Computed values

According to r²SCAN, Al(Si) Σ11 (113)/[1-10] symmetric tilt grain boundary, fcc Al host with Si at the boundary (solute on the roomiest Al site, 0.93 nm² of boundary per solute atom) (remark: this method missed its lab check) has a solute binding energy relative to a substitutional site in bulk Al, negative if bound of 0.02 eV.